DFT results

When a near-interface V_Ga for Si3N4 on polar-face Al0.25Ga0.75N (interface 1 (Si3N4 against metal-polar (0001) Al0.25Ga0.75N), 5.8 Å into Al0.25Ga0.75N, bonded to 4 N) is calculated with TASK (remark: one site in one model; a broken-symmetry spin state; the same calculation in HSE06 missed its lab check), the effective correlation energy U_eff at charge state 0 is 0.76 eV.
We ran r2SCAN meta-GGA on an O vacancy near the interface of GeO2 on Ge(001) (0.9 Å into the amorphous GeO2 from interface 2, at a site bonded to 2 Ge) (remark: one site in one model; the same calculation in HSE06 missed its lab check) and found that its effective correlation energy U_eff at charge state 0 is 3.43 eV and its effective correlation energy U_eff at charge state -1 is -1.13 eV.
We ran HSE06 hybrid DFT on interstitial H in the Al2O3/Ge(001) interface region (0.5 Å into the amorphous Al2O3 from interface 2, the lower (001) face of Ge against Al2O3, bonded to 1 O at charge +1, bonded to 1 O at charge -1) (remark: one site in one model; the H stays a proton, with its electrons on the stack's own atoms; not converged with the cell's size; this method missed its lab check) and found that its effective correlation energy U_eff at charge state 0 is -2.43 eV.
When Al replacing Si near the interface of SiO2 on the polar Al0.25Ga0.75N surfaces (2.4 Å on the a-SiO2 side of interface 1, Al0.25Ga0.75N(0001) metal face, site bonded to 4 O atoms) is calculated with HISS (remark: one site in one model; involves a charge at which the stack's own anions bond to each other; the same calculation in HSE06 missed its lab check), the effective correlation energy U_eff at charge state 0 is -0.13 eV.
We ran HSE06 hybrid DFT on interstitial H in the SiO2/Si(001) interface region (depth 0.5 Å in Si (interface 1), bonded to 1 O in charge state +1 and to 1 Si in charge state -1) (remark: one site in one model; its depth differs with its charge; this method missed its lab check) and found that its effective correlation energy U_eff at charge state 0 is 0.18 eV.
We ran HISS on interstitially incorporated H close to where the HfO2/SiO2 stack meets a strained Si0.75Ge0.25(001) layer pseudomorphic to Si (1.4 Å deep in a-SiO2 from interface 1 (top (001) surface of Si0.75Ge0.25), bonded to 2 Si at q = +1, to 1 Si at q = -1) (remark: one site in one model; its rebonding leaves an atom further out short of a bond; its depth differs with its charge; the same calculation in HSE06 missed its lab check) and found that its effective correlation energy U_eff at charge state 0 is 0.45 eV.
We ran HSE06 hybrid DFT on a near-interface In vacancy at Al2O3 on In-terminated InP(001) (depth 6.5 Å into InP from interface 1 (top cation-terminated InP(001)/Al2O3 interface), bonded to 4 P) (remark: one site in one model; the defect moves or rebonds away from this site; this method missed its lab check) and found that its effective correlation energy U_eff at charge state -1 is -0.38 eV and its effective correlation energy U_eff at charge state -2 is 0.05 eV.
When a vacant O site near the interface of the HfO2/SiO2 stack on the (001) face of Si (1.8 Å inside the amorphous HfO2 layer from interface 3 (second SiO2/HfO2 boundary), 3 Hf neighbours bonded) is calculated with TASK (remark: one site in one model; a lower structure may be missing; the same calculation in HSE06 missed its lab check), the effective correlation energy U_eff at charge state +1 is 0.31 eV.
We ran r2SCAN meta-GGA on interstitial Cl near the interface of amorphous SiO2 on amorphous InGaZnO4 (0.1 Å into the amorphous InGaZnO4 from interface 2, bonded to 1 O at charge +1, bonded to 1 In + 1 Si at charge -1) (remark: one site in one model; the same calculation in HSE06 missed its lab check) and found that its effective correlation energy U_eff at charge state 0 is -0.71 eV.
When W-on-Hf substitution near the interface between an amorphous HfO2 overlayer and a WSe2 monolayer (within a-HfO2, 2.7 Å beyond interface 1, first shell of 7 O) is calculated with HSE06+D3(BJ) (remark: one site in one model; this method missed its lab check), the effective correlation energy U_eff at charge state +1 is 0.81 eV.
When H interstitial near the amorphous HfO2/amorphous Al2O3 interface (z = 5.8 Å into a-HfO2 (z = 0 at interface 1), nearest bonded atoms 1 O at q = +1 and 3 Hf at q = -1) is calculated with TASK (remark: one site in one model; the H stays a proton, with its electrons on the stack's own atoms; its depth differs with its charge; the same calculation in HSE06 missed its lab check), the effective correlation energy U_eff at charge state 0 is -2.00 eV.
When N on O's site near the interface of amorphous HfO2 on amorphous InGa3Zn2O8 (0.1 Å into the amorphous InGa3Zn2O8 from interface 1, at a site bonded to 2 Hf + 1 In) is calculated with HSE06 hybrid DFT (remark: one site in one model; includes a wider rearrangement of the stack; not converged with the cell's size; its depth differs with its charge; this method missed its lab check), the effective correlation energy U_eff at charge state +2 is 0.43 eV, the effective correlation energy U_eff at charge state +1 is -0.07 eV and the effective correlation energy U_eff at charge state 0 is -1.12 eV.
We ran r2SCAN meta-GGA on a near-interfacial As vacancy in the Al2O3/GaAs(001) heterostructure (Ga-terminated substrate) (depth 4.7 Å into GaAs from interface 1 (top cation-terminated GaAs(001)/Al2O3 interface), bonded to 4 Ga) (remark: one site in one model; the same calculation in HSE06 missed its lab check) and found that its effective correlation energy U_eff at charge state +1 is 0.91 eV and its effective correlation energy U_eff at charge state 0 is 0.01 eV.
When a C vacancy near the interface of SiO2 on 4H-SiC(1-100) (2.1 Å into the 4H-SiC from interface 2, at a site bonded to 4 Si) is calculated with HISS (remark: one site in one model; the defect moves or rebonds away from this site; the same calculation in HSE06 missed its lab check), the effective correlation energy U_eff at charge state +1 is 0.75 eV and the effective correlation energy U_eff at charge state 0 is 0.25 eV.
When O interstitial near the amorphous Al2O3/amorphous In3GaZn2O8 interface (depth 6.2 Å in a-In3GaZn2O8 from interface 2, q = +2: 1 In and 2 O neighbours, q = -2: 2 In and 1 Zn neighbours) is calculated with TASK (remark: one site in one model; not converged with the cell's size; the same calculation in HSE06 missed its lab check), the effective correlation energy U_eff at charge state +1 is 0.27 eV.
We ran TASK on interstitial H near the interface of SiO2 on relaxed Si0.75Ge0.25(001) (8.6-Å depth in Si0.75Ge0.25 relative to interface 1, 2 Si first neighbours at q = +1 versus 1 at q = -1) (remark: one site in one model; its depth differs with its charge; the same calculation in HSE06 missed its lab check) and found that its effective correlation energy U_eff at charge state 0 is -0.37 eV.